DFT results

Task: estimate the PBE0-D3(BJ)//ωB97X-D3(BJ) result for the gas-phase proton-transfer reaction WCl5 + N2H4 → W(NH2NH)Cl4 + HCl (remark: the same calculation in ωB97M-V missed its lab check on activation energies; a lower saddle may exist; a far lower saddle may exist; strong spin-orbit coupling is left out).
Answer: transition-state enthalpy at 298 K (relative to the separated reactants, doublet path, step 2 of 2) -59.9 kJ/mol

Q: What does PW6B95-D3(BJ)//ωB97X-D3(BJ) give for the gas-phase ligand exchange Rh(CH2CHCH2)(CO)2 + AlCl3 → RhCl(CO)2 + Al(CH2CHCH2)Cl2 (remark: not checked against measurements)?
A: The TS enthalpy at 298 K relative to separated reactants (singlet pathway, step 1 of 2) is -29.5 kJ/mol.